Computed values

formula	space group	case	method	remark	result
WMo2S5Te	P3m1, No. 156	Sb_Te, sublattice concentration 1/7	SevenNet-0 (machine-learned potential)	doubtful: it includes the strain energy of another functional's geometry	substitution energy 0.03 eV
Li3Tl12SF14	P1, No. 1	-	GGA-PBEsol	-	lattice constant a 9.114 Å; lattice constant b 9.115 Å; lattice constant c 9.144 Å
W2SnS4Se2	-	two-dimensional (2D) nanosheet	DFT-LDA	doubtful	ionization energy 5.78 eV
Heusler FeCo2Ga	-	-	AM05	-	density of states within about 0.4 eV of the Fermi level 0.548 states/eV per atom; spin polarisation near the Fermi level -19.97 %; largest spin moment on one atom 2.725 μB